r²SCAN predicts that C on the O site next to N on the O site in α-Al$_{2}$O$_{3}$ (charge state +3) has a q$_{Bader}$(O) for one atom 2.8 Å from the defect center of -1.64 e, a q$_{Bader}$(Al) for one atom 3.0 Å from the defect center of 2.49 e, a q$_{Bader}$(O) for one atom 3.0 Å from the defect center of -1.68 e, a q$_{Bader}$(O) for one atom 3.3 Å from the defect center of -1.67 e, a q$_{Bader}$(Al) for one atom 3.8 Å from the defect center of 2.50 e and a q$_{Bader}$(O) for one atom 3.8 Å from the defect center of -1.67 e.

r²SCAN on r²SCAN+rVV10 geometries gives a surface O atom (bonded to H and Hf, and to Si of the adsorbate; donating an H bond to Cl; 0.1 Å above the adsorbate-free surface's top heavy atom) beside reacted SiH3Cl (split into SiH3 (on Hf and O) and Cl (on Hf)) on hydroxylated monoclinic HfO2(-111), with 2.3 terminal OH and 2.3 bridging OH per nm² (coverage 0.76 per nm²) (remark: other products may be lower) a ground-state Bader charge of O of -1.46 e and a q$_{Bader}$(O) with the core hole (hole charge included) of -0.93 e.

r²SCAN on r²SCAN+rVV10 geometries gives an O atom (bonded to C) of intact adsorbed CO on adsorbate-free Al(111) (adsorption density 0.91 nm⁻²) a ground-state Bader charge of O of -1.11 e, a q$_{Bader}$(O) with the core hole (hole charge included) of -0.73 e and an adsorbate Bader electron gain in the core-hole state (overstates charge transfer) of 1.11.

r²SCAN gives Cl on the O site next to a H interstitial defect in m-O$_{2}$Zr (charge +2, on the O site with 3 Zr at 2.05 to 2.16 Å, atom: O with 1 H at 0.98 Å, 3 Zr at 2.25 to 2.28 Å, 2 O at 2.57 to 2.72 Å and 1 Cl at 2.64 Å, 1.0 Å from the defect) a ground-state Bader charge of O of -1.35 e and a Bader charge difference Δq of O (defective minus pristine crystal) of -0.05 e.